formula & space group & theory & calculated band-gap energy [eV] \\
\hline
Mg$_{6}$Ge$_{2}$Si & Immm, No. 71 & DD-r2SCANH with spin-orbit coupling & 0.6 \\